Calculated properties

Nb1 Se8 W3 in P$\bar{6}$m2
functional: PBE+D3(BJ)
near-Fermi-level density of states (DOS, window half-width ≈ 0.4 eV): 0.219 states/eV per atom